Simulation summary

At the rev-vdW-DF2 level, dicobalt hexacarbonyl tert-butylacetylene adsorbed on W(110), with half a layer of O in threefold hollows (2×1) (molecular adsorbate, areal density 0.59 nm⁻²) (remark: a bond of the surface opens) shows a shortest bond length between an C atom of the adsorbate and an W atom of the surface of 2.12 angstrom.